Calculations on the (100) facet of BaGaLiP2 (space group I-4m2) (4.0 Å film) with PBE yield an ionization energy of 3.54 eV.

Calculations on the (100) facet of HgNa2O2 (space group I4/mmm) (6.9 Å film) with HSE06@PBE yield an ionization energy of 4.53 eV.

Calculations on the (100) facet of Al2AsGaP2 (space group Imm2) (11.7 Å film) with PBEsol yield an ionization energy of 5.45 eV.

With PBE+D3(BJ), we obtain for a sheet of H2CdO2 (space group P-3m1) (3 layers) an ionization energy of 4.32 eV.

With PBE, we obtain for the (110) facet of zinc blende InSb (space group F-43m) (7.0 Å film) an ionization energy of 4.60 eV. Experimentally, the (110) surface of InSb (F-43m) has an ionisation energy of 4.77 eV (single crystal, (110) face, photoelectric threshold).

With PBE+D3(BJ), we obtain for a sheet of HfSSe (space group P21/m) (1 layer) an ionization energy of 5.78 eV.

Calculations on the (010) facet of O5TaV (space group P2_1/m) (9.3 Å film) with LDA yield an ionization energy of 6.67 eV.

Calculations on the (100) facet of In2STe (space group Pmn2_1) (8.4 Å film) with HSE06@PBE yield an ionization energy of 5.70 eV.

Calculations on the (10-10) facet of wurtzite BP (space group P6_3mc) (5.5 Å film) with r²SCAN yield an ionization energy of 5.61 eV.

With PBE, we obtain for the (11-20) facet of As2CdO6 (space group P-31m) (9.8 Å film) an ionization energy of 7.60 eV.

With PBEsol, we obtain for the (100) facet of CuRbTe (space group P4/nmm) (11.8 Å film) an ionization energy of 2.89 eV.

Calculations on the (11-20) facet of ClKO3 phase II (11.4 Å film) with r2SCAN+D3(BJ) yield an ionization energy of 6.73 eV.

Calculations on the (11-20) facet of Al2NP (space group R3m) (6.9 Å film) with HSE06 yield an ionization energy of 5.75 eV.

Calculations on the (11-20) facet of STeZn2 (space group P3m1) (8.1 Å film) with vdW-DF2 yield an ionization energy of 5.59 eV.

Calculations on the (11-20) surface of GaInAsBi (space group P3m1) (4.3 Å film) with r²SCAN yield an ionization energy of 5.11 eV.

Calculations on the (11-20) surface of Zn2PI (space group P3m1) (6.1 Å film) with PBEsol yield an ionization energy of 5.59 eV.